Simulation summary

| compound | system | functional | remark | result |
|---|---|---|---|---|
| SiH(CH₃)₃* → SiH(CH₃)₂* + CH₃* on Cu(111) | - | RPBE//rev-vdW-DF2 | not checked against measurements | reaction energy with each species adsorbed separately 0.96 eV |
| the reaction SiH3Cl* → SiH3* + Cl* on Si-terminated HfSi(210) (axes b < c < a) | - | optB88-vdW//rev-vdW-DF2 | not checked against measurements | reaction energy with each species adsorbed separately -0.48 eV |
| splitting of surface-bound AlH(acac) into AlH* and acac* at Pt(111) | acac: acetylacetonate | RPBE//rev-vdW-DF2 | this method puts whole depositions too far uphill; a pose with a barely broken bond is lower | reaction energy with each species adsorbed separately 1.19 eV |
| decomposition of surface-bound CH₃CH₂I to surface-bound CH₃CHI and H on Ru(0001) with 5.9 coadsorbed Cl atoms per nm² | 1.02 nm² cell | r²SCAN+rVV10//rev-vdW-DF2 | not checked against measurements | reaction energy with each species adsorbed separately 0.27 eV |
| reaction MoO₂I₂* + Al* → MoO₂I* + AlI* on the Mo(111) surface | - | RPBE//rev-vdW-DF2 | this method puts whole depositions too far uphill; a bond is so stretched that an adsorbate may be little more than its pieces; a pose with a barely broken bond is lower | reaction energy with each species adsorbed separately 0.32 eV |
| In₂O₃ (amorphous) | reaction In-O + H2 → In-H + H-O of one molecule with one In-O bond, at one 2.05 Å bond picked for a low product, with the attacked In bonded to 5 O, and the leaving O to 3 In at angles of 100° and 141° to the bond | rev-vdW-DF2 on r²SCAN+rVV10 geometries | the same calculation in r2SCAN+rVV10 missed its lab check on reaction energies; a learned potential made the glass; other bonds change too; the search is unsure in glasses with a metal; reducing the cations instead may be far more favourable; the attacked bond doesn't fully break | reaction energy ΔE referenced to the isolated molecule and the bare glass, negative if favorable -0.34 eV |
| organosilica glass (SiCOH) with Si:CH3 = 3:1 (model composition Si₃₀C₁₀O₅₅H₃₀) | reaction Si-CH3 + HBr → Si-Br + CH4 of one molecule with one Si-CH3 bond, at one 1.84 Å bond picked for a low product, with the attacked Si bonded to 3 O and 1 C, and the leaving C to 3 H and 1 Si at angles of 111°, 111° and 111° to the bond | r²SCAN on r²SCAN+rVV10 geometries | the same calculation in r2SCAN+rVV10 missed its lab check on reaction energies; the glass is a bond-switching model | ΔE_rxn (vs. free molecule + empty glass, by-product removed to the gas phase, negative = favourable) -0.97 eV |
| reaction Al(CH₃CH(CH₂)CH₃)3Cl* → Al(CH₃CH(CH₂)CH₃)3* + Cl* on Al/Cu-terminated η2-CuAl(001) (axes b < c < a) | - | r²SCAN+rVV10//rev-vdW-DF2 | this method puts whole depositions too far uphill; a pose with a barely broken bond is lower | reaction energy with each species adsorbed separately -0.08 eV |
| clean α-quartz SiO₂(0001) with its dangling bonds closed by Si-O-Si linkages | reaction H2O → OH* + H* (dissociative adsorption), 1.44 nm² cell | rev-vdW-DF2//r²SCAN+rVV10 | not checked against measurements | reaction energy from separated reactants to product at the most stable site found -0.67 eV |
| surface reaction SiH₂I₂* → SiH₂I* + I* on silicon-terminated NbSi₂(10-12) precovered with 7.8 CH₃/nm² | 1.53 nm² cell | optB88-vdW//rev-vdW-DF2 | not checked against measurements; the surface itself rearranges; an adsorbed state may be short-lived; it may split as it lands; may include a further rebuilding of the surface | reaction energy with each species adsorbed separately -0.60 eV |
| amorphous Ga2O3 | reaction Ga-O + HBr → Ga-Br + H-O of one molecule with one Ga-O bond, lowest found in a search over such bonds | r²SCAN+rVV10 | this method missed its lab check on reaction energies; a learned potential made the glass; the search is unsure in glasses with a metal; the attacked bond doesn't fully break | reaction energy ΔE referenced to the isolated molecule and the bare glass, negative if favorable -1.68 eV |
| Si₂N₂O (amorphous) | reaction Si-O + CH3OH → Si-OCH3 + H-O of one molecule with one Si-O bond, at one 1.63 Å bond picked for a low transition state, with the attacked Si bonded to 3 O and 1 N, and the leaving O to 2 Si at an angle of 122° to the bond | rev-vdW-DF2 on r²SCAN+rVV10 geometries | the same calculation in r2SCAN+rVV10 missed its lab check on reaction energies; a learned potential made the glass; the attacked bond doesn't fully break | reaction energy ΔE referenced to the isolated molecule and the bare glass, negative if favorable -0.36 eV |
| SiH₃CH₃* → SiH₂CH₃* + H* on Si-terminated PtSi(011) (b < a < c) with 15.8 Si nm⁻² preadsorbed | 1.58 nm² cell | r²SCAN+rVV10//rev-vdW-DF2 | not checked against measurements; the surface itself rearranges; the layer rearranges into a lower form than its reference; an adsorbed state may be short-lived; the search may have missed a lower arrangement of the layer | reaction energy with each species adsorbed separately -1.23 eV |
| SrTiO₃ (amorphous) | reaction Ti-O + HCl → Ti-Cl + H-O of one molecule with one Ti-O bond, mean over 3 typical bonds | PBE0-D3(BJ) on r²SCAN+rVV10 geometries | the same calculation in r2SCAN+rVV10 missed its lab check on reaction energies; a learned potential made the glass; the search is unsure in glasses with a metal; at some sites the attacked bond doesn't fully break; at some sites it includes a lasting rearrangement of the glass | reaction energy ΔE referenced to the isolated molecule and the bare glass, negative if favorable -0.05 eV |
| pristine InAs(110) surface | etch step (*AsH)(*Cl)InCl2 → the surface without it + InCl3(g) (InCl3 leaving; once the site has reacted with 3 HCl), 1.57 nm² cell | HSE06-D3(BJ)//r²SCAN+rVV10 | not checked against measurements; it's only for a move to another site | energy of reaction to the adsorbed products, desorption energy not included 0.00 eV |
| reaction AlH2(EtCp)* → AlH(EtCp)* + H* on Al-terminated NiAl(100) | - | RPBE//rev-vdW-DF2 | this method puts whole depositions too far uphill; an adsorbate's ring lies on the surface, and has nearly left its metal | reaction energy with each species adsorbed separately -0.07 eV |
| MoF₆ + SiCl₃ → MoF₅ + SiCl₃F reaction with all species adsorbed on Si-terminated Mo₅Si₃(110) | - | optB88-vdW//rev-vdW-DF2 | this method puts whole depositions too far uphill | reaction energy with each species adsorbed separately -0.73 eV |
| bare α-Al2O3(0001) | reaction SiH2(NHtBu)2 → SiH2(NHtBu)* + NHtBu* (dissociative adsorption), 1.37 nm² cell | RPBE//r²SCAN+rVV10 | not checked against measurements; other bonds change too | final-state energy referenced to the separated reactants -1.58 eV |
| surface reaction CH₂CHCH₂* → CH₂CCH₂* + H* on silicon-terminated NiSi₂(111) precovered with 5.2 CH₃/nm² | 1.15 nm² cell | optB88-vdW//rev-vdW-DF2 | not checked against measurements | reaction energy with each species adsorbed separately 0.41 eV |
| Zn₂SiO₄ (amorphous) | reaction Si-O + NH3 → Si-NH2 + H-O of one molecule with one Si-O bond, at one 1.63 Å bond picked for a low transition state, with the attacked Si bonded to 4 O, and the leaving O to 1 Si and 2 Zn at angles of 112° and 141° to the bond | r²SCAN+rVV10 | this method missed its lab check on reaction energies; a learned potential made the glass; other bonds change too; the search is unsure in glasses with a metal; the attacked bond doesn't fully break; includes a lasting rearrangement of the glass | reaction energy ΔE referenced to the isolated molecule and the bare glass, negative if favorable 0.21 eV |
| the reaction Ta((CH3)3CN)(HN(CH3)2)(N(CH3)2)(NH2)* → Ta((CH3)3CN)(N(CH3)2)(NH2)* + HN(CH3)2* on N-terminated ε-TaN(10-11) | - | rev-vdW-DF2 | this method puts whole depositions too far uphill | reaction energy with each species adsorbed separately -1.22 eV |
| elementary step CH₃OH* → CH₃* + OH* on Ti₅Si₃(0001) with mixed Si/Ti termination | - | rev-vdW-DF2 | not checked against measurements; the program warned about an electronic state | reaction energy with each species adsorbed separately -3.23 eV |
| the reaction RuH(PF3)4* → Ru(PF3)4* + H* on Al/Ru-terminated RuAl(110) | - | rev-vdW-DF2 | this method puts whole depositions too far uphill | reaction energy with each species adsorbed separately -0.45 eV |
| H transfer from adsorbed CH₃OH to the Si/Ti-terminated C54-TiSi₂(131) surface (unit cell with a < b < c) to give CH₂OH* and H* | - | rev-vdW-DF2 | not checked against measurements | reaction energy with each species adsorbed separately 0.36 eV |
| amorphous Ta3N5 | reaction Ta-N + CH3OH → Ta-OCH3 + H-N of one molecule with one Ta-N bond, at one 2.04 Å bond picked as typical, with the attacked Ta bonded to 6 N, and the leaving N to 4 Ta at angles of 99°, 112° and 127° to the bond | rev-vdW-DF2 on r²SCAN+rVV10 geometries | the same calculation in r2SCAN+rVV10 missed its lab check on reaction energies; a learned potential made the glass; other bonds change too; the search is unsure in glasses with a metal; the molecule splits at another bond first; the attacked bond doesn't fully break | reaction energy ΔE referenced to the isolated molecule and the bare glass, negative if favorable 0.96 eV |
| amorphous SiBCN network in which 8% of the atoms are hydrogen (simulation cell Si₂₈B₂₄N₅₄C₈H₁₀) | reaction Si-C + CH3OH → Si-OCH3 + H-C of one molecule with one Si-C bond, at one 1.77 Å bond picked for a low product, with the attacked Si bonded to 2 N and 1 C, and the leaving C to 1 B and 2 Si at angles of 110° and 117° to the bond | rev-vdW-DF2 on r²SCAN+rVV10 geometries | the same calculation in r2SCAN+rVV10 missed its lab check on reaction energies; the glass is a bond-switching model; other bonds change too; this glass's gap and easiest reactions may be those of defects; the molecule splits at another bond first; the attacked bond doesn't fully break | reaction energy ΔE referenced to the isolated molecule and the bare glass, negative if favorable -2.90 eV |
| loss of one H atom from adsorbed HfH(NH₂)F to the Hf/N-terminated HfN(100) surface, leaving Hf(NH₂)F* and H* | - | RPBE//rev-vdW-DF2 | this method puts whole depositions too far uphill | reaction energy with each species adsorbed separately 0.22 eV |
| acac* + H₂O* → Hacac* + OH* on Rh(100) | Hacac: acetylacetone (enol), acac: acetylacetonate | rev-vdW-DF2 | not checked against measurements | reaction energy with each species adsorbed separately -0.34 eV |
| reaction Al(C2H5)(dmap)* → Al(dmap)* + C2H5* on Al-terminated Ni2Al3(10-11) | dmap: 1-dimethylamino-2-propoxide | r²SCAN+rVV10//rev-vdW-DF2 | this method puts whole depositions too far uphill | reaction energy with each species adsorbed separately -0.07 eV |
| cyclo[CCCH₂CH₂CH(O)CCHCH]* → CHCHCCH(O)CH₂CH₂CC* on Ir(100) | - | optB88-vdW//rev-vdW-DF2 | not checked against measurements | reaction energy with each species adsorbed separately -0.91 eV |
| amorphous CaMgSi2O6 | reaction Ca-O + HF → Ca-F + H-O of one molecule with one Ca-O bond, at one 2.31 Å bond picked for a low transition state, with the attacked Ca bonded to 6 O, and the leaving O to 1 Si and 2 Ca at angles of 108° and 132° to the bond | rev-vdW-DF2 on r²SCAN+rVV10 geometries | the same calculation in r2SCAN+rVV10 missed its lab check on reaction energies; a learned potential made the glass; other bonds change too; the search is unsure in glasses with a metal; the molecule falls apart with no barrier; the attacked bond doesn't fully break | reaction energy ΔE referenced to the isolated molecule and the bare glass, negative if favorable -1.44 eV |
| CuCl(110) | ligand transfer Cl* + Zn(CH3)2 → CH3* + ZnCl(CH3), which hands CH3 to a top Cu atom (originally bonded to 3 Cl), 1.60 nm² cell | rev-vdW-DF2//r²SCAN+rVV10 | not checked against measurements; the product has a lower form; the whole slab distorted, so it may not be the real surface | reaction energy from the separated reactants to the separated products 0.70 eV; energy of the desorbed gaseous product relative to its adsorbed state 1.02 eV |